Calculated properties

ScHfSbO6 in P312; r2SCAN; net magnetization: 0.00 μ_B/atom
Cd17Tl2 in R-3m; r2SCAN; net magnetization: 0.00 μ_B/atom
Ti3OsB4 in Amm2; PBEsol; net magnetization: 0.00 μ_B/atom
ZrVO4 in P2/c; r2SCAN (remark: the magnetic order is undecided); net magnetization: 0.17 μ_B/atom
InGaAl2O6 in C2/c; r2SCAN; net magnetization: 0.00 μ_B/atom
Sc4Ni2InSi4 in C2/m; r2SCAN; net magnetization: 0.00 μ_B/atom
Ba2CuO3 in Immm; rev-vdW-DF2; net magnetization: 0.00 μ_B/atom
chalcopyrite Ga2AsP; HSE06+D3; net magnetization: 0.00 μ_B/atom
Sr3DyRhO6 in R-3c; r2SCAN+rVV10 (remark: 4f moments left out); net magnetization: 0.00 μ_B/atom
MnNiAl in P63/mmc; r2SCAN (remark: the magnetic order is undecided); net magnetization: 1.31 μ_B/atom
V3Sn in Cmcm; PBEsol; net magnetization: 0.00 μ_B/atom
Sr2P2Se6 in P21/c; r2SCAN; net magnetization: 0.00 μ_B/atom
Ti2Mo2C3 in C2/m; PBEsol; net magnetization: 0.00 μ_B/atom
RbPd3O6 in C2/m; r2SCAN; net magnetization: 0.00 μ_B/atom
Sr3Ni2O6 in I4/mmm; r2SCAN; net magnetization: 0.00 μ_B/atom
Ti3SnO in Pm-3m; r2SCAN; net magnetization: 0.67 μ_B/atom
Rb3Pd4F12 in R-3m; r2SCAN; net magnetization: 0.03 μ_B/atom
Sc2InS in P63/mmc; r2SCAN; net magnetization: 0.00 μ_B/atom
CuNiMnO4 in Imma; r2SCANh; net magnetization: 0.57 μ_B/atom
Li2Zn2W2O9 in P-3c1; r2SCAN+rVV10; net magnetization: 0.00 μ_B/atom
CdPb2Sb2 in R-3m; r2SCAN+rVV10; net magnetization: 0.00 μ_B/atom
CaPdBi2 in P4/nmm; r2SCAN+rVV10; net magnetization: 0.00 μ_B/atom
Li2CrO4 in Pmn21; r2SCAN; net magnetization: 0.00 μ_B/atom
Cu3In2 in P-3m1; r2SCAN; net magnetization: 0.00 μ_B/atom